Simulation summary

DFT (LDA) run on ZnMg3S4 in #156 finished: formation energy = -1.35 eV/atom
r2SCAN+rVV10 run on HgInAsS3 in #9 (remark: doubtful: it includes the strain energy of another functional's geometry) finished: formation energy = -0.23 eV/atom
DFT (PBE) run on In11Co6Er5 in #65 finished: formation energy = -0.26 eV/atom
PET-OMat-S (machine-learned potential) run on CuRh in #166 finished: formation energy = 0.07 eV/atom
DFT (PBEsol) run on InLiO2 in #123 finished: formation energy = -1.47 eV/atom
DFT (PBE) run on ScSbSe2Te2, sheet finished: formation energy = -0.56 eV/atom
DFT (PBE) run on Au6NiCs4Ge2 in #166 finished: formation energy = -0.27 eV/atom
DFT (PBEsol) run on SnHfSrBaO6 in #129 finished: formation energy = -2.85 eV/atom
PBEsol+D3(BJ) run on Al4N3P in P-6m2 (remark: doubtful: it relaxed to a cell whose proportions differ from the given one's by over 8%) finished: formation energy = -0.04 eV/atom
DFT (r2SCAN) run on AlGa2P2Sb in #44 finished: formation energy = -0.40 eV/atom
MACE-MPA-0 (machine-learned potential) run on Ca4CSI2 in C2/m finished: formation energy = -1.19 eV/atom
DFT (PBE) run on Mg4SSeTe2 in Imm2 finished: formation energy = -1.00 eV/atom
DFT (LDA) run on TaAlO4 in #7 finished: formation energy = -3.28 eV/atom
SevenNet-l3i5 (machine-learned potential) run on Au2Cl3 in R-3c finished: formation energy = -0.11 eV/atom
DFT (r2SCAN) run on Sn3SSe2 in Immm finished: formation energy = -0.40 eV/atom
DFT (PBEsol) run on Ga4NPAs2 in #40 finished: formation energy = -0.30 eV/atom
DFT (LDA) run on Ge3Si3N8 in #9 (remark: doubtful: it includes the strain energy of another functional's geometry) finished: formation energy = -0.84 eV/atom
DFT (PBE) run on Ga3FePr in #123 finished: formation energy = -0.37 eV/atom
DFT (r2SCAN) run on Ga2AgLi in #225 finished: formation energy = -0.13 eV/atom
DFT (r2SCAN) run on IrCo3 in #25 (remark: doubtful: it includes the strain energy of another functional's geometry) finished: formation energy = 0.02 eV/atom
DFT (PBE) run on Sn3Si2 in #160 finished: formation energy = 0.17 eV/atom
PET-OMAD-S (machine-learned potential) run on Pb2SSe in #2 finished: formation energy = -0.54 eV/atom
DFT (PBE) run on Cd4Be3SeTe6 in R3m finished: formation energy = -0.35 eV/atom
DFT (PBEsol) run on SnGeHfZrO6 in R3m (remark: doubtful: it includes the strain energy of another functional's geometry) finished: formation energy = -2.52 eV/atom